DFT (PBEsol) predicts that F on the O site (F_O) in monoclinic HfO2 (threefold O site, charge +1) has a dNN(F–O) of 2.47 Å, a F–O stretching force constant for the nearest O atom of 3.7 eV/Å², an interatomic distance r_F–O (2nd nearest O) of 2.53 Å and a radial F–O force constant kr (2nd closest neighbouring O atom) of 3.4 eV/Å².